At the BEEF-vdW on rev-vdW-DF2 geometries level, an ordered monolayer of the phosphonic acid C6H2F5O3P (R-PO(OH)2 → RPO3H* + ½ H2, R = pentafluorophenyl) on bare Cu(100) (2.63 molecules per nm², 1 per cell) (remark: this kind of calculation missed its lab check; such changes were mostly too negative) shows a change in work function after coating (Δφ) of 0.02 eV.

At the optB88-vdW on rev-vdW-DF2 geometries level, an ordered monolayer of the sulfonic acid C10H5F17O3S (R-SO3H → RSO3* + H*, R = 1H,1H,2H,2H-perfluorodecyl, H* on a surface anion) on (1̄11) face of bare monoclinic ZrO₂ (2.25 molecules/nm², 1 per cell) (remark: this kind of calculation missed its lab check; such changes were mostly too negative) shows a work function shift relative to the uncoated surface, from the vacuum potential step in the absence of band bending of -0.08 eV.

At the optB88-vdW on rev-vdW-DF2 geometries level, an ordered monolayer of the thiol C6HF5S (R-SH → RS* + ½ H2, R = pentafluorophenyl) on unmodified aluminum (111) (2.9 molecules/nm², 1 per cell) (remark: this kind of calculation missed its lab check; such changes were mostly too negative; noisy by about 0.05 eV; a thicker slab binds a little more weakly) shows a change in work function after coating (Δφ) of 0.70 eV.

According to optB88-vdW on rev-vdW-DF2 geometries, an ordered monolayer of the thiol C11H25NS (R-SH → RS* + ½ H2, R = 11-aminoundecyl) on bare TiN(100) (3.74 molecules per nm², 1 per cell) (remark: this kind of calculation missed its lab check; such changes were mostly too negative; noisy by about 0.05 eV) has a change in work function after coating (Δφ) of 1.64 eV.

At the optB88-vdW on rev-vdW-DF2 geometries level, an ordered monolayer of the phosphonic acid C10H6F17O3P (R-PO(OH)2 → RPO3H* + H*, R = 1H,1H,2H,2H-perfluorodecyl, H* on a surface anion) on bare GaN(10-10) (2.03 molecules per nm², 1 per cell) (remark: this kind of calculation missed its lab check; such changes were mostly too negative; protons moved, so the layer isn't quite the equation's product) shows a work function shift relative to the uncoated surface, from the vacuum potential step in the absence of band bending of 0.61 eV.

At the optB88-vdW on rev-vdW-DF2 geometries level, an ordered monolayer of the amine C4H11N (R-NH2 → RNH2*, R = butyl) on bare Ni(111) (4.81 molecules per nm², 1 per cell) (remark: this kind of calculation missed its lab check; such changes were mostly too negative; noisy by about 0.05 eV) shows a change in work function after coating (Δφ) of -3.14 eV.

According to rev-vdW-DF2, an ordered monolayer of the carboxylic acid C7H5F9O2 (R-COOH → RCOO* + H*, R = 1H,1H,2H,2H-perfluorohexyl, H* on a surface anion) on bare monoclinic HfO2(001) (3.79 molecules per nm², 1 per cell) (remark: this kind of calculation missed its lab check; such changes were mostly too negative; the surface may rebuild to a lower form; includes a rearrangement of the surface) has a work function shift relative to the uncoated surface, from the vacuum potential step in the absence of band bending of -0.04 eV.

According to rev-vdW-DF2, an ordered monolayer of the thiol C8H18S (R-SH → RS* + H*, R = octyl, H* on a surface anion) on clean rutile GeO₂ (110) surface (3.74 molecules/nm², 2 per cell) (remark: this kind of calculation missed its lab check; sensitive to the slab's thickness; such changes were mostly too negative) has a work function shift relative to the uncoated surface, from the vacuum potential step in the absence of band bending of -1.83 eV.

At the BEEF-vdW on rev-vdW-DF2 geometries level, an ordered monolayer of the phosphonic acid C6H7O3P (R-PO(OH)2 → RPO3H* + H*, R = phenyl, H* on a surface anion) on wurtzite ZnO, clean (101̄0) surface (2.98 molecules/nm², 1 per cell) (remark: this kind of calculation missed its lab check; such changes were mostly too negative) shows a work function shift relative to the uncoated surface, from the vacuum potential step in the absence of band bending of -0.60 eV.

According to rev-vdW-DF2, an ordered monolayer of the aminosilane C15H33NSi (O-H* + R-SiMe2(NMe2) → O-SiMe2R* + HNMe2, R = undec-10-enyl) on hydroxylated α-Al2O3(0001), with 15.3 bridging OH per nm² (2.04 molecules per nm², 2 per cell) (remark: this kind of calculation missed its lab check; such changes were mostly too negative) has a work function shift relative to the uncoated surface, from the vacuum potential step in the absence of band bending of 0.52 eV.

According to r2SCAN+rVV10 on rev-vdW-DF2 geometries, an ordered monolayer of the phosphonic acid C6H7O3P (R-PO(OH)2 → RPO3H* + ½ H2, R = phenyl) on adsorbate-free RuAl(110) (3.99 molecules/nm², 2 per cell) (remark: this kind of calculation missed its lab check; r2SCAN+rVV10's magnetism here may be an artefact; such changes were mostly too negative) has a change in work function after coating (Δφ) of -1.73 eV.

At the r2SCAN+rVV10 on rev-vdW-DF2 geometries level, an ordered monolayer of the carboxylic acid C3H6O2 (R-COOH → RCOO* + H*, R = ethyl, H* on a surface anion) on adsorbate-free AlN(101̄0) (4.32 molecules/nm², 2 per cell) (remark: this kind of calculation missed its lab check; such changes were mostly too negative) shows a work function shift relative to the uncoated surface, from the vacuum potential step in the absence of band bending of -0.88 eV.

At the r2SCAN+rVV10 on rev-vdW-DF2 geometries level, an ordered monolayer of the sulfonic acid C8H18O3S (R-SO3H → RSO3* + H*, R = octyl, H* on a surface anion) on clean rutile SnO₂ (110) surface (4.66 molecules/nm², 2 per cell) (remark: this kind of calculation missed its lab check; sensitive to the slab's thickness; such changes were mostly too negative; not every molecule is bonded to the surface) shows a work function shift relative to the uncoated surface, from the vacuum potential step in the absence of band bending of -0.77 eV.

At the optB88-vdW on rev-vdW-DF2 geometries level, an ordered monolayer of the alkyne C6H10 (R-C≡CH → RCC* + ½ H2, R = butyl) on bare Pt(111) (4.28 molecules per nm², 2 per cell) (remark: this kind of calculation missed its lab check; such changes were mostly too negative; noisy by about 0.05 eV; includes a rearrangement of the surface) shows a change in work function after coating (Δφ) of -2.16 eV.

According to rev-vdW-DF2, an ordered monolayer of the sulfonic acid C4H10O3S (R-SO3H → RSO3* + ½ H2, R = butyl) on unmodified gold (111) (4.58 molecules/nm², 1 per cell) (remark: this kind of calculation missed its lab check; such changes were mostly too negative; without the herringbone reconstruction) has a change in work function after coating (Δφ) of -1.65 eV.

According to rev-vdW-DF2, an ordered monolayer of the phosphonic acid C8H19O3P (R-PO(OH)2 → RPO3* + H2, R = octyl) on unmodified rhodium (111) (4.6 molecules/nm², 2 per cell) (remark: this kind of calculation missed its lab check; such changes were mostly too negative) has a change in work function after coating (Δφ) of -1.17 eV.